{"compound": "Pt4Au3", "space_group": "R-3m, #166", "method": "DFT (LDA)", "electronic DOS in a window of about ±0.4 eV centered on the Fermi energy [states/eV per atom]": 0.995}
{"compound": "TaW3S4Se4", "space_group": "Imm2, #44", "system": "neutral interstitial Ta, calculated in a cell of 24 atoms", "method": "rVV10", "electronic DOS in a window of about ±0.4 eV centered on the Fermi energy [states/eV per atom]": 0.316}